Computed values

With DFT-r2SCAN, we obtain for orthorhombic Zr4SiC2 (space group Cmcm) a shear modulus of 103 GPa and a Young modulus of 256 GPa.

Calculations on orthorhombic PrCuGa2 (space group Cmmm) with DFT-r2SCAN (remark: 4f moments left out) yield a magnetic moment per atom of 0.00 μB per atom.

With DFT-r2SCAN, we obtain for Ga8Si7CO28 (space group P1) a mass per unit volume of 4.29 g cm⁻³, a ΔE vs. competing phases of 69 meV atom⁻¹ and an atomization energy per atom of 5.65 eV atom⁻¹.

With HSEsol, we obtain for monoclinic BiAl(BO3)2 (space group C2) a theoretical energy gap of 5.61 eV.

With DFT-r2SCAN, we obtain for tetragonal LiSn4Se5 (space group I4/m) a magnetic moment per atom of 0.00 μB per atom.

Calculations on tetragonal Cu3Cl4 (space group I-42m) with DFT-r2SCAN yield a cell volume per atom of 21.1 Å^3/atom.

Calculations on rhombohedral Fe3ZnC (space group R-3m) with DFT-r2SCAN yield a magnetic moment per atom of 0.00 μB per atom.

Calculations on interstitial copper in thortveitite-type Sc2Ge2O7 (space group C2/m) with DFT-r2SCAN yield an E_bind (single Cu interstitial) of -3.66 eV, a volume occupied by a single inserted Cu atom of -4.4 Å³ and a change in total magnetic moment of the cell on adding one Cu atom of 1 μ_B.

With the study of a defect (r²SCAN, against HSE06's band edges), we obtain for a strontium-on-barium substitution in monoclinic BaTi5O11 (space group P2_1/c) an E_f(defect) at EF = (EV + EC)/2 for the most favorable chemical potentials of 0.02 eV.

With r²SCAN+rVV10, we obtain for monoclinic Sr2Pt6Al (space group C2/m) a mass per unit volume of 13.50 g cm⁻³, a ΔE vs. competing phases of 146 meV atom⁻¹, an atomization energy per atom of 5.70 eV atom⁻¹ and an electronic DOS g(EF) of 0.29 per eV per atom.

Calculations on the tetragonal ZrNi2Si2(103) surface (space group I4/mmm) with RPBE yield a H adsorption energy (RPBE) of -0.02 eV.

Calculations on the cubic V6IrSi(210) surface (space group F4_132) with DFT-r2SCAN yield a surface energy of 2.97 J/m².